{"compound": "a-InGaZnO4 model prepared by cooling at 3 K/ps", "system": "H atom (neighbours Zn at 1.64 Å (which has 3 O), In at 2.06 Å (4 O); nearest O at 2.71 and 2.75 Å) at an O vacancy holding one H (charge +1; as H on metal; the missing O was bonded to 1 In, 1 Ga and 2 Zn; nearest metals Zn at 1.8 Å, In at 2.2 Å, Zn at 2.3 Å, Zn at 3.0 Å and Ga at 3.1 Å)", "method": "LAK on r2SCAN geometries", "remark": "such values missed their lab check, which had only other elements; a learned potential made the glass", "C_Q(²H) [MHz]": 0.052, "EFG tensor asymmetry": 0.53}